Q: What does DFT (LDA) give for Hf$_4$MnGa (P4/mcc) (remark: doubtful: it includes the strain energy of another functional's geometry)?
A: The enthalpy of formation is -0.23 eV per atom.

Q: What does DFT (LDA) give for In3S4 (P-43m)?
A: The enthalpy of formation is -0.52 eV per atom.

Task: estimate the SOGGA11 result for PtGe$_2$SSe$_2$ (P3m1).
Answer: enthalpy of formation -0.11 eV per atom

Task: estimate the hybrid DFT (HSE06) result for MnCdZn$_2$ (I4/mmm) (remark: doubtful: it includes the strain energy of another functional's geometry).
Answer: enthalpy of formation 0.09 eV per atom

Q: What does DFT (LDA) give for Ti$_2$Rh$_8$Zn$_3$InGa$_2$ (I4/mmm) (remark: doubtful: it includes the strain energy of another functional's geometry)?
A: The enthalpy of formation is -0.68 eV per atom.

Task: estimate the BEEF-vdW result for In3GaAl3Sb7 (R3m) (remark: doubtful: it includes the strain energy of another functional's geometry).
Answer: enthalpy of formation -0.10 eV per atom

Q: What does DFT (r2SCAN) give for ordered Mg$_{0.8}$Cd$_{0.2}$S$_{0.6}$Se$_{0.4}$ (R3m)?
A: The enthalpy of formation is -1.39 eV per atom.

Q: What does DFT (LDA) give for Cs3BiBr6 (Fm-3m) (remark: doubtful: it includes the strain energy of another functional's geometry)?
A: The enthalpy of formation is -1.58 eV per atom.